| Formula | Symmetry | System | Theory | Remark | Result |
|---|---|---|---|---|---|
| tetragonal ordered Ge₀.₃₇₅Si₀.₆₂₅ | P4̄m2 | neutral H interstitial defect, 32-atom cell | mBEEF | doubtful: the moment doesn't fit the electron count, so bands are partly filled on this k-mesh | M_tot per cell 0.629 μB; largest atomic spin magnetic moment 0.105 μB |
| trigonal GaAl₂N₂As | P3m1 | neutral vacancy on the N sublattice (site 1 of 4), 48-atom cell, from the pure elements | HSE06 | doubtful: it includes the strain energy of another functional's geometry | defect formation energy 2.6 eV |
| monoclinic AgAlSSe | Cc | - | PBEsol | - | E_f -0.7 eV atom⁻¹ |
| tetragonal Ca₂Pt₄Al₃Si | P4̄m2 | neutral Al antisite on the Pt site (site 1 of 3), 30-atom cell, from the pure elements | HSE06 | doubtful: it includes the strain energy of another functional's geometry | defect formation energy 2.0 eV |
| rhombohedral ordered Zr₀.₇₅Ti₀.₂₅S₂ | R3̄m | isolated sheet, 2 layers | rVV10 | - | electron affinity 5.8 eV |
| trigonal Mg₄Pd₂Ag₃ | P3̄m1 | (101̄0)-oriented surface, 7.8 Å film | r2SCAN | - | vacuum work function 4.0 eV |
| rhombohedral Sr₂AsCl | R3̄m | neutral Li interstitial defect, 28-atom cell | HSE06 | - | calculated largest spacing between adjacent energy levels near the Fermi level 1.946 eV; calculated electronic gap between occupied and empty levels 0.000 eV |
| monoclinic YSc₂AlInN₅ | C2/m | - | r2SCAN | - | mass density 5.532 g/cm3; mean nearest-neighbour distance 2.188 Å; a-axis lattice constant 5.541 Å; b 16.14 Å; c-axis lattice parameter 5.531 Å; conventional unit cell angle β 108.5 ° |
| In₂Ga₂S₃Te₃ | - | P on the S site (site 1 of 3) in a sheet, 1 in 6 | PBEsol | - | ΔE_sub 1.5 eV |
| tetragonal V₃Mo₂Pd | P4/mmm | Fe on the vanadium site (next to 4 Mo, 4 Pd and 6 V), 1 in 12 | r2SCAN | - | a-axis lattice constant 3.076 Å; c-axis lattice parameter 9.091 Å; mean distance between the dopant and its 14 nearest neighbours 2.834 Å; atomic volume change ΔΩ/Ω_0 -0.022 % |
| Mn4FeNi15 | P4/mmm | - | r2SCAN | - | elastic stiffness c13 153.4 GPa; elastic stiffness c33 270.3 GPa; elastic stiffness c44 147.6 GPa; largest atomic spin magnetic moment 3.635 μB; Poisson's ratio (Voigt–Reuss–Hill average) 0.277 |
| monoclinic VSn₂PtS₇Te | Cm | - | HSE03 | - | net spin moment 0.2 Bohr magnetons per atom |
| monoclinic Pb₇Ge₅O₁₆ | Pm | - | r2SCAN | - | enthalpy of mixing ΔH_mix from the P42/mbc end members Pb₃O₄ and Ge₃O₄ 170.0 meV per atom |
| orthorhombic Pd₄BiAs₃ | Imm2 | (010)-oriented surface, 6.0 Å film | PBEsol | - | specific surface energy 1.2 J/m^2 |
| orthorhombic Zn₃Se₂Te | Imm2 | As on the Se site, 1 in 10 | r²SCAN+D4+SOC | doubtful: it includes the strain energy of another functional's geometry | ΔE_sub 1.9 eV |
| rhombohedral BaGdO₂ | R3̄m | (112̄0)-oriented surface, 7.1 Å film | r2SCAN | - | near-Fermi-level density of states (DOS, window half-width ≈ 0.2 eV) 0.316 states/eV per atom; spin polarisation near the Fermi level 31.85 %; largest atomic spin magnetic moment 6.905 μB |
| tetragonal TaIr | P4/mmm | (110)-oriented surface, 8.1 Å film | r2SCAN | - | near-Fermi-level density of states (DOS, window half-width ≈ 0.2 eV) 0.841 states/eV per atom |
| tetragonal IrRhGe₄ | I4₁/amd | (010)-oriented surface, 8.3 Å film | HSE03+SOC | - | calculated bandgap 0.0 eV |
| Cu2CdSnS4 | Pmn21 | Zn substituting for Cd, 1 in 4 | PBEsol | - | ΔE_sub -0.3 eV |
| monoclinic PtAu₃In₂ | C2/m | (100)-oriented surface, 19.0 Å film | OFR2 | - | vacuum work function 4.4 eV |
| tetragonal CoRu₃Cu₂Al₆ | I4mm | - | mBEEF | - | calculated bandgap 0.0 eV |
| rhombohedral CsSbCl₆ (caesium hexachloroantimonate) | R3̄ | neutral vacancy on the Cs sublattice, 32-atom cell, from the pure elements | r2SCAN | - | defect formation energy 6.3 eV |
| Ca3Ni4Sn4 | I-43m | neutral Ca-on-Sn antisite, 33-atom cell | HSEsol | - | near-Fermi-level density of states (DOS, window half-width ≈ 0.4 eV) 0.461 states/eV per atom |
| Co2Ga2Sn | P-3m1 | - | HSE06 | - | elastic stiffness c33 299.0 GPa; elastic stiffness c44 51.57 GPa; Poisson's ratio (Voigt–Reuss–Hill average) 0.312 |